bare Cu(111) slab, surface Cu atom (bonded to 9 Cu, and to C of the adsorbate; 0.2 Å above the adsorbate-free surface's top heavy atom; one of 2 alike) beside intact adsorbed RuCpEt(CO)2, areal coverage of 1.14 per square nanometer; r²SCAN+rVV10; shortest Cu–Cu bond: 2.53 Å; longest Cu–Cu bond length: 2.60 Å; Cu(surface)-C(adsorbate) bond distance: 2.00 Å